[r2SCAN with spin–orbit coupling] ZrTi2Ni2Pd2As4 (No. 6) (remark: The undoped crystal's own electrons and holes change the coefficient by 10 μV/K or more up to 10²⁰ per cm³ at 300 K, up to 10²¹ at 600 K and up to 10²¹ at 900 K, and the second set's often at heavier doping and lower temperature too. Those values, of which some even have their sign reversed, hang on the overlap, and on giving electrons and holes the same relaxation time. r2SCAN can close a real gap. HSE06 gives these bands no gap): undoped conductivity over relaxation time (third, 300 K) = 6.7 ×10¹⁸ per Ω m s, undoped conductivity over relaxation time (third, 600 K) = 9.7 ×10¹⁸ per Ω m s, undoped conductivity over relaxation time (third, 900 K) = 12 ×10¹⁸ per Ω m s
[r2SCAN with spin–orbit coupling] Sr6P3N (R-3), electrons: Seebeck coefficient at 300 K (doping 1e+18 per cm³) = -326 μV/K, Seebeck coefficient at 300 K (doping 1e+19 per cm³) = -146 μV/K, Seebeck coefficient at 300 K (doping 1e+20 per cm³) = -41 μV/K
[HSE06 with spin–orbit coupling] Ba2ZnO3 (No. 15), hole carriers: Seebeck coefficient at 900 K (doping 1e+18 per cm³) = 797 μV/K, Seebeck coefficient at 900 K (doping 1e+19 per cm³) = 598 μV/K, Seebeck coefficient at 900 K (doping 1e+20 per cm³) = 400 μV/K, Seebeck coefficient at 900 K (doping 1e+21 per cm³) = 201 μV/K
[HSE06 with spin–orbit coupling] HfZr3O8 (P-1), holes: Seebeck coefficient at 900 K (doping 1e+18 per cm³) = 777 μV/K, Seebeck coefficient at 900 K (doping 1e+19 per cm³) = 579 μV/K, Seebeck coefficient at 900 K (doping 1e+20 per cm³) = 381 μV/K, Seebeck coefficient at 900 K (doping 1e+21 per cm³) = 183 μV/K
[r2SCAN with spin–orbit coupling] selenium disulfide (No. 1), hole carriers: Seebeck coefficient at 300 K (doping 1e+18 per cm³) = 625 μV/K, Seebeck coefficient at 300 K (doping 1e+19 per cm³) = 427 μV/K, Seebeck coefficient at 300 K (doping 1e+20 per cm³) = 236 μV/K, Seebeck coefficient at 300 K (doping 1e+21 per cm³) = 75 μV/K
[HSE06 with spin–orbit coupling] beta-ZnP2 (P21/c): undoped Seebeck coefficient (900 K) = -16 μV/K
[DFT (r2SCAN)] CBBF (No. 155), at 300 K: median free path (heat carriers) = 5.3 nm, median speed (heat carriers) = 3.7 km/s, median lifetime (heat carriers) = 1.3 ps
[DFT (r2SCAN)] Na2Pd(SeO4)2 (No. 2): electronic permittivity = 2.90, ionic permittivity = 2.33, refractive index = 1.70, birefringence = 0.305, reflectance below the gap = 0.068, electronic polarisability = 18.0 Å³ per formula unit
[DFT (r2SCAN)] SrAuSi3 (No. 107): rms displacement at 298 K (Sr, c) = 0.093 Å, rms displacement at 298 K (Sr, perpendicular to c) = 0.093 Å, rms displacement at 298 K (Au, c) = 0.084 Å, rms displacement at 298 K (Au, perpendicular to c) = 0.082 Å, rms displacement at 298 K (Si, c) = 0.083 Å, rms displacement at 298 K (Si, perpendicular to c) = 0.095 Å
[r2SCAN with spin–orbit coupling] AgIn2AsS2 (No. 119), hole carriers (remark: The undoped crystal's own electrons and holes change the coefficient by 10 μV/K or more up to 10¹⁹ per cm³ at 600 K and up to 10²⁰ at 900 K, and the second set's often at heavier doping and lower temperature too. Those values, of which some even have their sign reversed, hang on the gap, and on giving electrons and holes the same relaxation time. r2SCAN usually makes a gap too narrow. HSE06 gives these bands a gap of 0.77 eV): highest power factor over relaxation time (300 K) = 10 ×10¹⁰ W/(m K² s), highest power factor over relaxation time (600 K) = 29 ×10¹⁰ W/(m K² s), highest power factor over relaxation time (900 K) = 48 ×10¹⁰ W/(m K² s)
[r2SCAN+U] calcium ferrate(IV) (No. 14): nearest neighbours (Fe–O) = 1.90 Å, nearest neighbours (Ca–O) = 2.34 Å
[HSE06 with spin–orbit coupling] SiTeS (No. 14), hole carriers: Seebeck coefficient at 300 K (doping 1e+18 per cm³) = 682 μV/K, Seebeck coefficient at 300 K (doping 1e+19 per cm³) = 484 μV/K, Seebeck coefficient at 300 K (doping 1e+20 per cm³) = 288 μV/K, Seebeck coefficient at 300 K (doping 1e+21 per cm³) = 115 μV/K